Simulation summary

Within r²SCAN, SrScIn(100) (P4/nmm, tetragonal) (9.8 Å film) is found to have a γ_surf of 0.91 J/m2. Within r²SCAN, Sr2CrO3 (Immm, orthorhombic) is found to have an average volume per atom of 15.1 A^3/atom. Within PBEsol, K2YScTe8 (P422, tetragonal) is found to have a G_VRH of 17.46 GPa, a Young's modulus (Voigt–Reuss–Hill average) of 44.04 GPa, a maximum zone-centre phonon frequency ω_max of the modelled cell of 197.2 cm-1, a mixing enthalpy with respect to P4/nbm KScTe4 and P4/nbm KYTe4 of 0.529 meV atom⁻¹, a ν_VRH of 0.261 and a polycrystalline P-wave velocity of 3.187 km s⁻¹. Within LDA, In_Sn in SnGe5Si2 (Pmm2, orthorhombic) (1 in 4) (remark: doubtful: it includes the strain energy of another functional's geometry) is found to have a substitution energy of 0.47 eV. B1 neodymium monophosphide was studied in LDA+U+SOC, where its magnetic moment per atom equals 1.47 Bohr magnetons per atom. Co2Ni3Al2(100) (C2/m, monoclinic) (11.2 Å film) was studied in HISS (remark: doubtful), where its work function φ equals 4.12 eV. Within r²SCAN, a neutral Zn vacancy in RhZnSb (F-43m) (24-atom cell) is found to have an average outward movement of the atoms coordinating the defect site of 0.052 angstrom and a maximum change in position of a host atom of 0.052 angstrom. The (110) surface of TaIr (I41/amd) (9.6 Å film) was studied in mBEEF (remark: doubtful: it includes the strain energy of another functional's geometry), where its γ_surf equals 2.78 J/m2.